GaGe2V (space group P3m1) by DFT-PBEsol -> lowest optical phonon frequency at Γ (imaginary shown as negative) -36.68 cm⁻¹
C4NbTa2Ti (space group R3m) by PET-OMAD-S (machine-learned potential) -> lowest optical phonon frequency at Γ (imaginary shown as negative) 92.11 cm⁻¹